First-principles data

Formula	Theory	Remark	log10(k′/s⁻¹), with k′ the pseudo-first-order rate constant at 100 Pa co-reactant and 200 °C	log10(k′/s⁻¹), with k′ the pseudo-first-order rate constant at 100 Pa co-reactant and 300 °C	log10(k′/s⁻¹), with k′ the pseudo-first-order rate constant at 100 Pa co-reactant and 400 °C
the gas-phase reaction MoBr4 + NH3 → MoBr3(NH2) + HBr	transition-state theory on ωB97M-V//PBE0-D3(BJ)	not checked against measurements; the barrier from the reactants' complex may be much higher	-3.7	-2.4	-1.5
gas-phase reaction Hf(OEt)4 + HF → HfF(OEt)3 + EtOH	transition-state theory on ωB97M(2)//PBE0-D3(BJ)	not checked against measurements; the reactants first form a complex; the barrier from the reactants' complex may be much higher	5.8	5.0	4.5
gas-phase reaction Ir(C5Me5)(CO)2 + NH3 → Ir(NH2)(CO)2 + C5Me5H	transition-state theory on ωB97M(2)//PBE0-D3(BJ)	not checked against measurements; the saddle lies below the separated products; the barrier from the reactants' complex may be much higher	-15.0	-12.1	-10.0
gas-phase reaction TaMe5 + H2O → TaMe4(OH) + CH4	transition-state theory on r2SCAN-D4//PBE0-D3(BJ)	not checked against measurements; the barrier from the reactants' complex may be much higher	2.0	2.0	2.1